{"compound": "amorphous In-Zn oxide (In:Zn = 1:3)", "system": "Zn atom (bonded to 4 O; 3.64 Å from the defect) at an O vacancy holding one H (charge -1; as H on metal; the missing O was bonded to 1 In and 3 Zn; nearest metals Zn at 2.0 Å, Zn at 2.1 Å, Zn at 2.4 Å, In at 2.5 Å and Zn at 3.1 Å)", "method": "DFT (r2SCAN)", "remark": "such values missed their lab check; a learned potential made the glass; it may ionize in a larger cell; metals trap two of the electrons, and in HSE06 such forms are almost never as stable as charge +1; includes a lasting rearrangement of the glass", "⁶⁷Zn C_Q [MHz]": -20.6, "electric field gradient asymmetry parameter": 0.85}
{"compound": "amorphous InGaZnO4 of low density (5.24 g/cm³)", "system": "Zn atom (bonded to 3 O and 1 H; to 4 O without the defect; 1.75 Å from the defect) at interstitial H (charge -1; as H on metal; nearest metals Ga at 1.6 Å, Zn at 1.7 Å, In at 3.3 Å, Ga at 3.4 Å and In at 3.4 Å)", "method": "LAK on r²SCAN geometries", "remark": "such values missed their lab check; a learned potential made the glass; usually not the lowest form at this charge", "⁶⁷Zn C_Q [MHz]": -20.7}
{"compound": "amorphous In-Ga-Zn-O (In:Ga:Zn = 5:1:6)", "system": "Zn atom (bonded to 4 O at 1.90 to 2.11 Å), defect-free, melt-quenched sample 4", "method": "HSE06 on r²SCAN geometries", "remark": "such values missed their lab check; a learned potential made the glass", "⁶⁷Zn C_Q [MHz]": 29.4}
{"compound": "Ga-Zn-O in the amorphous phase (Ga:Zn at. ratio 2:1)", "system": "Zn atom (bonded to 4 O; 2.76 Å from the defect) at interstitial H (charge -1; as H on metal; nearest metals Zn at 1.6 Å, Zn at 1.7 Å, Zn at 2.4 Å, Zn at 2.8 Å and Ga at 3.5 Å)", "method": "LAK on r²SCAN geometries", "remark": "such values missed their lab check; a learned potential made the glass; usually not the lowest form at this charge; includes a lasting rearrangement of the glass", "⁶⁷Zn C_Q [MHz]": -30.9}
{"compound": "amorphous In-Zn oxide (In:Zn = 1:5)", "system": "Zn atom (bonded to 3 O; to 4 O without the defect; 1.66 Å from the defect) at an O vacancy (charge 0; the missing O was bonded to 4 Zn; nearest metals Zn at 1.4 Å, Zn at 1.7 Å, Zn at 2.1 Å, Zn at 2.5 Å and Zn at 3.6 Å)", "method": "LAK on r²SCAN geometries", "remark": "such values missed their lab check; a learned potential made the glass", "⁶⁷Zn C_Q [MHz]": -16.6}
{"compound": "amorphous In-Ga-Zn-O (In:Ga:Zn = 2:1:1)", "system": "Zn atom (neighbours O at 1.84, 1.87 and 1.98 Å; nearest metal Zn at 2.87 Å; 2.41 Å from the defect) at an O vacancy (charge +2; the missing O was bonded to 2 In, 1 Ga and 1 Zn; nearest metals In at 2.1 Å, Zn at 2.4 Å, Ga at 2.4 Å, In at 2.7 Å and In at 3.5 Å)", "method": "HSE06 on r²SCAN geometries", "remark": "such values missed their lab check; a learned potential made the glass; the structure isn't a minimum in HSE06", "⁶⁷Zn C_Q [MHz]": 53.4, "electric field gradient asymmetry parameter": 0.48}
{"compound": "amorphous In-Zn oxide (In:Zn = 1:1)", "system": "Zn atom (bonded to 5 O; to 4 O without the defect; 3.75 Å from the defect) at interstitial H (charge -1; as H on metal; nearest metals In at 1.8 Å, Zn at 1.9 Å, In at 2.5 Å, In at 2.8 Å and Zn at 2.8 Å)", "method": "HSE06 on r²SCAN geometries", "remark": "such values missed their lab check; a learned potential made the glass; usually not the lowest form at this charge", "⁶⁷Zn C_Q [MHz]": -14.2}
{"compound": "amorphous In-Ga-Zn-O (In:Ga:Zn = 1:1:2)", "system": "Zn atom (bonded to 4 O; to 5 O without the defect; 3.99 Å from the defect) at an O vacancy holding one H (charge -1; as H on metal; the missing O was bonded to 2 In and 2 Zn; nearest metals Zn at 1.6 Å, In at 1.9 Å, Zn at 2.3 Å, In at 2.8 Å and Zn at 3.5 Å)", "method": "HSE06 on r²SCAN geometries", "remark": "such values missed their lab check; a learned potential made the glass; metals trap two of the electrons, and in HSE06 such forms are almost never as stable as charge +1; the sign means little, as η is near 1", "⁶⁷Zn C_Q [MHz]": 11.3}